First-principles data

Crystal & Space group & Case & Theory & Remark & Result \\
\hline
Si & - & Ir substitutional, M_tot = 0 μ_B at q = +1, M_tot = 1 μ_B at q = 0 & DFT (r2SCAN) & the carrier changes its orbital on the way; such barriers missed their lab check, and real ones can be far lower & Marcus capture barrier (hole capture at charge 0) 0.29 eV \\
Br-substituted hexagonal La2O3(0001), initially bare, with 5.8 O per nm² each swapped for 2 Br & - & periodic surface cell, 1.20 nm² in area & r2SCAN+rVV10 & a rebuilt layer, which a real surface needn't reach & highest occupied level of the slab's upper half (relative to vacuum) -7.29 eV; lowest unoccupied level of the slab's upper half (relative to vacuum) -2.98 eV \\
CdTe & - & W dopant on a Cd site & hybrid DFT (HSE06) & - & zero phonon line (electron capture at charge +2) 0.86 eV; relaxation energy (electron capture at charge +2) 0.29 eV; mean phonon energy (electron capture at charge +2) 15 meV; lower bound on the Huang Rhys factor (electron capture at charge +2) 20.0; classical barrier to nonradiative capture (electron capture at charge +2) 0.27 eV; emission peak if radiative (electron capture at charge +2) 0.56 eV \\
cubic Y2O3 & Ia-3, cubic & defect pair of a Si dopant on an Y site and a Si dopant on an Y site, charge +1, spin 1/2, on the Y site with 6 O at a mean 2.28 Å and the Y site with 6 O at a mean 2.28 Å, about C1 symmetry, nucleus: Y with 6 O at 2.17 to 2.56 Å, with the most spin & PBEsol on HSE06 geometries & this charge is never the stable one & net spin on the atom (in its Voronoi cell) 0.255 electrons \\
intermediate of the gas-phase ligand exchange Ru(acac)2(CO)2 + BH3 → RuH(acac)(CO)2 + BH2OC(CH3)(CHC(CH3)(O)) & - & singlet, with both the old and the new bonds; acac: acetylacetonate & ωB97M-V//ωB97X-D3(BJ) & not checked against measurements & enthalpy at 298 K relative to the separated reactants -96.4 kJ/mol \\
a-InGaO (In:Ga = 1:5) & - & Ga atom (bonded to 4 O; to 5 O without the defect; 3.94 Å from the defect) at an O vacancy (charge 0; the missing O was bonded to 1 In and 2 Ga; nearest metals In at 1.4 Å, Ga at 1.5 Å, Ga at 2.5 Å, In at 3.4 Å and Ga at 3.6 Å) & DFT (r2SCAN) & not checked against measurements; a learned potential made the glass; with the core hole its sign may differ & initial-state Ga 1s binding-energy shift (relative to its element's mean in the defect-free film) 0.15 eV; initial-state Ga 1s binding-energy shift (relative to the same atom without the defect) 0.14 eV \\
GaMe3 adsorbed on fluorinated anatase TiO2(001), with 4.7 terminal F per nm² & - & 0.78 intact molecules per nm² & r2SCAN+rVV10 & the real surface's reconstruction is left out & shortest bond from adsorbate C to surface Ti 2.35 Å; shortest bond from adsorbate Ga to surface O 2.05 Å; largest change in Ga-C bond length on adsorption 0.116 Å \\
hydroxylated rutile-SnO2(110) carrying 4.7 terminal OH nm⁻² and 4.7 bridging OH nm⁻² & - & reaction OH* + EtOH → OEt* + H2O (surface group's replacement), slab model with a 1.29 nm² lateral cell & r2SCAN+rVV10 & sensitive to the slab's thickness & zero-point correction to the activation barrier (from the adsorbed state) -0.02 eV; zero-point correction to the transition-state energy (relative to the separated reactants) 0.03 eV; zero-point correction to the adsorption energy before reaction 0.05 eV; zero-point correction to the reaction energy (from the separated reactants to the separated products) -0.09 eV \\
CdSe & P63mc, hexagonal & B4 structure, fully relaxed (pure) shear in the (0001)[1-100] system & DFT (r2SCAN) & - & stiffness of the softest long-wavelength acoustic wave (at 24.5% shear strain) 2.2 GPa \\
SiO2 on Si0.75Ge0.25(001) strained to Si & - & Si dangling bond (backed by two Si and one Ge, a model of the Pb1 centre) near the interface, 1.0 Å into the Si0.75Ge0.25 from interface 1, total charge 0, reaction: Si-H → H in one of that atom's back bonds & DFT (r2SCAN) & one path at one site in one model; only H's modes are counted, with one too many at the saddle; the same calculation in HSE06 missed its lab check & zero-point correction to the forward barrier (with hydrogen) -0.018 eV; zero-point correction to the forward barrier (with deuterium) -0.013 eV; zero-point correction to the reverse barrier (with hydrogen) -0.010 eV; zero-point correction to the reverse barrier (with deuterium) -0.007 eV; zero-point correction to the reaction energy (with hydrogen) -0.009 eV; zero-point correction to the reaction energy (with deuterium) -0.006 eV \\
HF-induced Si–Si bond scission in the silicon model cluster Si(SiH3)(OH)2–SiH3 in the aqueous phase & - & 2 additional explicit H₂O, etchant at 1 mol L⁻¹, associative reaction path & PBE0-D3(BJ)/SMD//B3LYP-D4 & this method missed its lab check & Gibbs energy barrier at 25 °C (largest rise from the reactants or any minimum reached first) 82.4 kJ/mol; log10 of the Eyring rate per bond in s⁻¹ (25 °C, 1 mol/L of etchant) -1.6 \\
a-GaZnO (Ga:Zn = 2:1) & - & Ga atom (bonded to 4 O; 3.39 Å from the defect) at an O vacancy holding two H (charge +2; as one H on metal and a hydroxyl; the missing O was bonded to 2 Ga and 1 Zn; nearest metals Ga at 1.8 Å, Ga at 1.9 Å, Zn at 3.2 Å, Ga at 3.4 Å and Ga at 3.5 Å) & LAK on r2SCAN geometries & such values missed their lab check; a learned potential made the glass & quadrupole coupling C_Q of ⁷¹Ga 29.3 MHz \\
bare (10-10)-oriented β-Si3N4 surface & - & B atom (bonded to 3 Cl, and to N of the surface) of intact adsorbed BCl3, at a coverage of 0.76/nm² & r2SCAN ΔSCF on r2SCAN+rVV10 geometries & its lab check passed, but had no case like this; at best metastable, as a reacted form is lower; a bond of the surface opens; less sure, as electrons probably drifted into a level that the hole pulls down & core-level B 1s binding energy (from the vacuum level of the adsorbate-free surface, calibrated to one measured line) 200.20 eV \\
clean monoclinic HfO2(-111) slab & - & N atom (in C8H24N4Ta; bonded to 2 C and Ta, and to Hf of the surface; one of 2 alike) of the adsorbed product of the step Ta(NMe2)5 → Ta(NMe2)4* + NMe2*, at a coverage of 0.76/nm² & PBEsol ΔSCF on r2SCAN+rVV10 geometries & its lab check passed, but had no case like this; the product may have lower forms & core-level N 1s binding energy (from the vacuum level of the adsorbate-free surface, calibrated to one measured line) 403.62 eV \\
amorphous 5:1:3 indium-gallium-zinc oxide & - & O atom (of a hydroxyl; neighbours Ga at 1.87 Å (which has 4 O), In at 2.18 Å (5 O); H at 0.990 Å; 0.99 Å from the defect) at interstitial H (charge +1; as a hydroxyl; nearest metals In at 2.5 Å, Ga at 2.5 Å, Zn at 2.9 Å, In at 2.9 Å and In at 3.1 Å) & r2SCAN with half a core hole & such values missed their lab check; a learned potential made the glass; includes a lasting rearrangement of the glass & shift of the onset of the O K-edge absorption (relative to the same atom without the defect) 2.21 eV; shift of the centroid of the O K-edge absorption (relative to the same atom without the defect) 1.77 eV \\
free-standing (101)-oriented anatase TiO2 film (I41/amd, 6 cation layers thick) & - & p(2×1), clean surfaces, 1 Si on Ti sites per 39 Å², dopants one cation layer below the surface & r2SCAN+rVV10 & not checked against measurements & solution energy (taking up α-cristobalite and giving off rutile TiO2) 0.821 eV per Si; change on doping in the vacuum-level step (face near the dopants minus far face) 0.00 eV \\
Ge(100)-(2×1), with one SH and one H on each dimer, and every SH on the same side of the row & - & Si atom (in SiH3; bonded to 3 H, and to S of the surface) of the adsorbed product of the step S-H* + SiH3(NiPr2) → S-SiH3* + HNiPr2, coverage 0.78 per nm² & HSE06 ΔSCF on r2SCAN+rVV10 geometries & its lab check passed, but had no case like this; the product may have lower forms & core-level Si 2p3/2 binding energy (from the vacuum level of the adsorbate-free surface, calibrated to one measured line) 105.76 eV \\
wz-Zn0.67Mg0.33O with La and compensating vacancies on 4.17% and 2.08% of the cation lattice sites, respectively & - & single-domain, fully relaxed Zn29Mg16La2O48 supercell, one special quasi-random structure & DFT-LDA & the same calculation in r2SCAN+rVV10 missed its lab check & piezoelectric constant d33 18.5 pm/V; piezoelectric constant d31 -7.9 pm/V; piezoelectric constant d15 -11.6 pm/V; piezoelectric constant d33,f of a clamped film (along c) 9.69 pm/V \\
amorphous Al2O3 between TiN(001) electrodes & - & O atom (bonded to 3 Al at 1.77 to 1.87 Å; 3.3 Å from the defect's centre; 5.4 Å into the amorphous Al2O3 from the electrode's outer plane) at an O vacancy (2.2 Å into the amorphous Al2O3 from the electrode's outer plane) in a stack & r2SCAN ΔSCF & atoms' shifts narrowly missed their lab check; one small model of the interface; the stack has a lower, rebuilt form; the shift's zero is unsure by a few tenths of an eV & core-level O 1s binding-energy shift (relative to the mean line 3 to 5.5 Å from the metal in the amorphous Al2O3 without the defect) -0.19 eV \\
CCHCC* → CHC* + C2* on Ir(100) & - & - & harmonic transition-state theory on optB88-vdW//rev-vdW-DF2 & the same calculation in rev-vdW-DF2 missed its lab check on barriers & log10 of the forward rate constant in s⁻¹ (200 °C) -1.3; log10 of the forward rate constant in s⁻¹ (300 °C) 1.3; log10 of the forward rate constant in s⁻¹ (400 °C) 3.2; log10 of the backward rate constant in s⁻¹ (300 °C, per site at unit coverages) 1.3 \\
TiC & Fm-3m, cubic & bound P–vacancy pair, with the vacancy on the C site, & DFT (r2SCAN) & not checked against measurements; the lowest interstitial has a host atom off its site, which may take a high barrier to reach; in the undisturbed crystal it would dissolve less, bind to vacancies more strongly and perhaps move faster & log10 of the vacancies per host atom needed to trap half of the P (100 °C) -52.7; log10 of the vacancies per host atom needed to trap half of the P (400 °C) -28.7; log10 of the vacancies per host atom needed to trap half of the P (800 °C) -17.6 \\
dissociation of adsorbed cyclo[CH(SiI2)CHCHCHCH] into adsorbed cyclo[CH(SiI)CHCHCHCH] and adsorbed I on the Ni/Si-terminated NiSi(010) slab (axis convention b < a < c) & - & - & harmonic transition-state theory on r2SCAN+rVV10//rev-vdW-DF2 & the same calculation in rev-vdW-DF2 missed its lab check on barriers & log10 of the backward rate constant in s⁻¹ (300 °C, per site at unit coverages) 7.7 \\
4H-SiC & - & Ag dopant on a Si site, 4H polytype, charge +1, spin 1, on the hexagonal site of Si, about C1 symmetry, nucleus: Si with 4 C at 1.85 to 1.89 Å, 1.85 Å from the atom with the most spin & DD-PBE0 on HSE06 geometries & - & net spin on the atom (in its Voronoi cell) 0.012 electrons \\
N on Si's site near the interface of pseudomorphic Si0.75Ge0.25 on Si(001) & - & 7.2 Å into the Si from interface 1, at a site bonded to 4 Si & hybrid DFT (HSE06) & one site in one model; this method missed its lab check & vertical level above valence band of Si0.75Ge0.25 (charge 0 to -1) 0.81 eV; relaxation energy after the vertical transition (charge 0 to -1) 0.18 eV; vertical level above valence band of Si0.75Ge0.25 (charge -1 to 0) 0.35 eV; relaxation energy after the vertical transition (charge -1 to 0) 0.28 eV; mass-weighted displacement ΔQ between the charge states (0/-1) 2.1 amu^½ Å \\